{"compound": "Na₂YBiTeSe₃", "space_group": "Pm, monoclinic", "method": "DFT-LDA", "remark": "doubtful: it includes the strain energy of another functional's geometry", "enthalpy of formation [eV atom⁻¹]": -1.13}
{"compound": "SrAuBi", "space_group": "I4₁md, tetragonal", "method": "DFT (PBEsol)", "enthalpy of formation [eV atom⁻¹]": -0.65}
{"compound": "KZnP", "space_group": "P6̄m2, hexagonal", "method": "r2SCAN meta-GGA", "enthalpy of formation [eV atom⁻¹]": -0.58}
{"compound": "Mg4RhCd", "space_group": "P4/mmm", "method": "PET-OMAD-S (machine-learned potential)", "remark": "doubtful: it relaxed to a cell whose proportions differ from the given one's by over 8%", "enthalpy of formation [eV atom⁻¹]": -0.22}
{"compound": "KAuTe", "space_group": "P63/mmc", "method": "r2SCAN meta-GGA", "enthalpy of formation [eV atom⁻¹]": -0.77}
{"compound": "SrLa2TiO6", "space_group": "C2/m", "method": "MACE-MPA-0 (machine-learned potential)", "enthalpy of formation [eV atom⁻¹]": -3.34}
{"compound": "MgRhCuGa", "space_group": "F-43m", "method": "r2SCAN+SOC", "enthalpy of formation [eV atom⁻¹]": -0.39}
{"compound": "BaSr3Ag4P2As2", "space_group": "Cm", "method": "r2SCAN meta-GGA", "enthalpy of formation [eV atom⁻¹]": -0.90}